Q: What does optB88-vdW//r2SCAN+rVV10 give for the reaction O-H* + Ru(EtCp)2 → O-Ru(EtCp)* + EtCpH (Ru(EtCp)2 = bis(ethylcyclopentadienyl)ruthenium) at a full inhibitor layer of trimethoxy(phenyl)silane (bound by SiPh(OMe)3 + H* → SiC8H11O2* + CH4O; 2.1 per nm²) on amorphous SiO2 surface bearing 4.1 OH groups per nm² (simulation cell cross-section 1.45 nm²) (remark: not checked against measurements; one patch of a glass that a learned potential made; the slab has a lower form)?
A: The ETS − E(separated reactants) is 1.75 eV, the activation barrier from the adsorbed state is 2.71 eV, the adsorbed-product state energy with respect to the isolated reactants is 0.87 eV and the ΔE_rxn (separated reactants → separated products) is 1.60 eV.